DFT results

Within r²SCAN+U, bismuth iron indium oxide (Bi2FeInO6) in R3, #146 (at 300 K) is found to have a lattice contribution to the thermal conductivity along a within one grain of size 100 nm of 2.2 W/m·K, a b-axis κ_ph within one 100 nm crystallite of 2.2 W/m·K and an intragranular κ_lat along the c axis (grain size 100 nm) of 2.0 W/m·K. Within DFT (r2SCAN), InGeNbO6 in P42nm (at 600 K) is found to have a lattice contribution to the thermal conductivity along a within one grain of size 100 nm of 4.5 W/m·K, a b-axis κ_ph within one 100 nm crystallite of 4.5 W/m·K and an intragranular κ_lat along the c axis (grain size 100 nm) of 4.2 W/m·K. silver iron aluminum oxide (Ag2FeAlO4) in P-3m1, #164 (at 300 K) was studied in r²SCAN+U, where its lattice contribution to the thermal conductivity along a within one grain of size 100 nm equals 18 W/m·K, its b-axis κ_ph within one 100 nm crystallite equals 18 W/m·K and its intragranular κ_lat along the c axis (grain size 100 nm) equals 13 W/m·K. Within r²SCAN+rVV10, copper magnesium indium selenide (CuMg2InSe4) in Cm, #8 (at 300 K) is found to have a lattice contribution to the thermal conductivity along a within one grain of size 100 nm of 2.0 W/m·K, a b-axis κ_ph within one 100 nm crystallite of 3.0 W/m·K and an intragranular κ_lat along the c axis (grain size 100 nm) of 2.2 W/m·K. Within DFT (r2SCAN), ZnGeN2 in P2_1/c, #14 (at 600 K) is found to have a lattice contribution to the thermal conductivity along a within one grain of size 100 nm of 6.3 W/m·K, a b-axis κ_ph within one 100 nm crystallite of 7.6 W/m·K and an intragranular κ_lat along the c axis (grain size 100 nm) of 8.4 W/m·K. Nd2O4 in C2/m, #12 (at 300 K) was studied in DFT (r2SCAN), where its lattice contribution to the thermal conductivity along a within one grain of size 100 nm equals 8.0 W/m·K, its b-axis κ_ph within one 100 nm crystallite equals 7.6 W/m·K and its intragranular κ_lat along the c axis (grain size 100 nm) equals 5.3 W/m·K. gallium chromium selenide (GaCrSe3) in Cmc2_1, #36 (at 600 K) was studied in r²SCAN+rVV10, where its lattice contribution to the thermal conductivity along a within one grain of size 100 nm equals 5.9 W/m·K, its b-axis κ_ph within one 100 nm crystallite equals 0.36 W/m·K and its intragranular κ_lat along the c axis (grain size 100 nm) equals 3.7 W/m·K. calcium mercury oxide (CaHgO2) in R-3m, #166 (at 300 K) was studied in DFT (r2SCAN), where its lattice contribution to the thermal conductivity along a within one grain of size 100 nm equals 9.5 W/m·K, its b-axis κ_ph within one 100 nm crystallite equals 9.5 W/m·K and its intragranular κ_lat along the c axis (grain size 100 nm) equals 12 W/m·K. barium titanium oxide (Ba3Ti2O7) in Fmm2, #42 (at 300 K) was studied in DFT (r2SCAN), where its lattice contribution to the thermal conductivity along a within one grain of size 100 nm equals 3.6 W/m·K, its b-axis κ_ph within one 100 nm crystallite equals 1.6 W/m·K and its intragranular κ_lat along the c axis (grain size 100 nm) equals 3.3 W/m·K. MgLa2SiO6 in R-3, #148 (at 600 K) was studied in DFT (r2SCAN), where its lattice contribution to the thermal conductivity along a within one grain of size 100 nm equals 2.8 W/m·K, its b-axis κ_ph within one 100 nm crystallite equals 2.8 W/m·K and its intragranular κ_lat along the c axis (grain size 100 nm) equals 3.1 W/m·K. praseodymium bromide (PrBr3) in P6_3/m, #176 (at 300 K) was studied in r²SCAN+rVV10, where its lattice contribution to the thermal conductivity along a within one grain of size 100 nm equals 1.1 W/m·K, its b-axis κ_ph within one 100 nm crystallite equals 1.1 W/m·K and its intragranular κ_lat along the c axis (grain size 100 nm) equals 2.4 W/m·K. Within r²SCAN+rVV10, Al2Mg2Se3S2 in P-3m1, #164 (at 300 K) is found to have a lattice contribution to the thermal conductivity along a within one grain of size 100 nm of 7.7 W/m·K, a b-axis κ_ph within one 100 nm crystallite of 7.7 W/m·K and an intragranular κ_lat along the c axis (grain size 100 nm) of 0.62 W/m·K.